Simulation summary

| Formula | Space group | Method | Result |
|---|---|---|---|
| SnPtNi | P2₁/m | r²SCAN | number of 5p electrons per tin atom in filled states 2.7; barycentre of the filled part of the Sn 5p band referenced to the Fermi energy -4.34 eV |
| Pt₈SrP₂ | C2/m | r²SCAN | number of 5d electrons per platinum atom in filled states 9.0; barycentre of the filled part of the Pt 5d band referenced to the Fermi energy -3.47 eV; number of 3p electrons per phosphorus atom in filled states 3.4; barycentre of the filled part of the P 3p band referenced to the Fermi energy -6.07 eV |
| In₂Li₂SiSe₆ | Cc | r2SCAN+rVV10 | number of 5s electrons per indium atom in filled states 1.0; barycentre of the filled part of the In 5s band referenced to the valence band edge E_v -5.54 eV; number of 5p electrons per indium atom in filled states 1.6; number of 3p electrons per silicon atom in filled states 2.3; number of 4p electrons per selenium atom in filled states 4.6; barycentre of the filled part of the Se 4p band referenced to the valence band edge E_v -1.91 eV |
| Sc4Rh7Si6 | Im-3m | r²SCAN | number of 3d electrons per scandium atom in filled states 1.8; barycentre of the filled part of the Sc 3d band referenced to the Fermi energy -2.60 eV; number of 4d electrons per rhodium atom in filled states 8.4; barycentre of the filled part of the Rh 4d band referenced to the Fermi energy -2.98 eV; number of 3p electrons per silicon atom in filled states 2.9; barycentre of the filled part of the Si 3p band referenced to the Fermi energy -3.47 eV |